We ran r2SCAN on vanadium incorporated on the tungsten sublattice in ordered W₀.₅Mo₀.₅O₃ in P4mm, #99 (1/4 substitution) (remark: doubtful: the cell's symmetry or starting geometry may have kept it from a lower structure) and found that its average of the 5 shortest interatomic distances from the doping site is 1.821 Å.